Computed values

At the PBEsol+DMFT level, a Mg_In center in InAu2PdCo [P3m1] (1 of 6 replaced) shows a largest paramagnetic-state d-shell local moment at long times of 1.911 Bohr magnetons and a maximum equal-time d-shell moment of 1.986 Bohr magnetons.

According to PET-OMat-S (machine-learned potential), Ga4CoIrSc2 [Amm2] has an incompressibility of 111 GPa.

According to PET-MAD-S 1.6 (machine-learned potential), the (101) face of Ga2MoNb2 [P4/mbm] (6.2 Å thick layer) has a surface energy of 2.5 J/m2.

At the hybrid DFT (HSE06) level, Ga substituting for Si (next to 3 Co, 4 Hf, 1 Nb and 1 Si) in HfNbCoSi2 [C2/m] (1 in 12) shows an electronic density of states near the Fermi level (within about 0.4 eV) of 0.393 states/eV per atom.

At the DFT (PBEsol) level, Rb2Te5 [C2/m] shows a cell volume per atom of 38 Å3/atom.

At the PBEsol+DMFT level, Ti2In2P [R-3m] shows a largest paramagnetic-state d-shell local moment at long times of 0.138 Bohr magnetons, a maximum equal-time d-shell moment of 1.650 Bohr magnetons and a quasiparticle mass enhancement 1/Z of 1.178.

At the hybrid DFT (HSE06) level, a neutral Co_V center in V4Co3CaO12 [Im-3] (supercell of 40 atoms) (remark: doubtful: the run may have ended in a false, metastable or unconverged electronic or spin state) shows an electronic density of states near the Fermi level (within about 0.4 eV) of 0.011 states/eV per atom.

At the r²SCAN+D3(BJ) level, a neutral V_Sc center (site 2 of 2) in GaIn2Sc3N6 [P-3m1] (supercell of 36 atoms) (remark: doubtful: the moment doesn't fit the electron count, so bands are partly filled on this k-mesh) shows a total magnetization of the cell of 1.921 Bohr magnetons and a largest atomic spin magnetic moment of 0.197 Bohr magnetons.

According to rev-vdW-DF2, a sheet of CaTlSCl [R3m] (2 layers) has a calculated band gap Eg of 0.9 eV.

At the DFT (PBEsol) level, N substituting for O in NaLiSeO4 [I-4] (6.25% N) shows a total magnetization of the cell of 1 Bohr magnetons and a largest atomic spin magnetic moment of 0.535 Bohr magnetons.

At the DFT (r2SCAN) level, a free-standing 2D crystal of Ga2Mn2Se5 [P-3m1] (number of layers: 1) (remark: not the ground state) shows a total magnetic moment per atom of 1.1 μ_B/atom.

According to r²SCAN+D3(BJ), a free-standing 2D crystal of TaFeTe3 [P2_1/m] (2 monolayers) has an electronic density of states near the Fermi level (within about 0.2 eV) of 0.375 states/eV per atom and a largest atomic spin magnetic moment of 2.568 Bohr magnetons.

According to DFT (LDA), a neutral Sn_i center in Sn3InAg12 [P4/mmm] (pure-element reservoirs, 32-atom supercell) (remark: doubtful: it includes the strain energy of another functional's geometry) has an energy of formation of 1.6 eV.

According to hybrid DFT (HSE06), Ir substituting for Sn in Cu2HgSnTe4 [I-42m] (1 in 4) has a calculated largest spacing between adjacent energy levels near the Fermi level of 0.344 eV and a calculated HOMO-LUMO gap of 0.000 eV.

In the lab, Al0.5In0.5P (alloy, F-43m) shows a smallest direct gap of 2.61 eV (film, 6e+17 carriers per cm³, p-type cladding layer in laser structure, photoreflectance). According to r²SCANh, a Pb_In center in AlInP2 [P-4m2] (12.5% Pb doping) (remark: doubtful: the k-mesh, or the interpolation on it, may be too coarse) has a calculated largest spacing between adjacent energy levels near the Fermi level of 1.004 eV, a calculated HOMO-LUMO gap of 0.000 eV, a total magnetization of the cell of 0.500 Bohr magnetons and a largest atomic spin magnetic moment of 0.050 Bohr magnetons.

According to r²SCAN+rVV10+SOC, the (10-10) face of Pd6Ca2Sb3 [P-62m] (19.7 Å thick layer) (remark: doubtful) has an electronic density of states near the Fermi level (within about 0.2 eV) of 0.352 states/eV per atom.